compound  space group  system  functional  result
Sc₆OsBi₂  P-62m, No. 189  -  Eliashberg theory (on r²SCAN's linear response, with PBEsol's spin-orbit correction)  coherence length without defects 29 nm; product of λ and the phonons' mean square energy in r2SCAN, with any correction for spin-orbit coupling 167 meV²; logarithmic mean energy of the phonons that couple in r2SCAN, with any correction for spin-orbit coupling 9.0 meV
ScHfSn  P4/nmm, No. 129  -  r²SCAN, with independent particles  film's extinction coefficient k at 365 nm 1.93; film's refractive index n at 365 nm 2.17
Ti₄Zn₂O  C2/m, No. 12  -  PBEsol  volume 13.8 Å³ per atom
CsBiMo₂O₈  P2/c, No. 13  temperature: 600, bands: hse06, carriers: electrons, doping: 19  r²SCAN's bands fitted to HSE06's (with spin-orbit coupling)  band gap of the bands used, in HSE06 with spin-orbit coupling 3.25 eV